First-principles data

formula  symmetry  functional  remark  result
ordered BaZn0.5Cd1.5O3  C2, monoclinic  r²SCAN+D3(BJ)-ATM  doubtful  directionally averaged hole effective mass (harmonic mean) 1.048 m_0
LiZrIrSn  F-43m  r2SCAN  -  cell parameter a 6.457 angstrom; density 10.09 g/cc; average distance from each atom to its closest neighbor 2.796 angstrom
PbCd2Se3  Imm2, orthorhombic  r2SCAN  -  E_form -0.64 eV per atom
ordered ZnSe0.75Te0.25  Pmm2, orthorhombic  SOGGA11-X  -  calculated bandgap energy 3.93 eV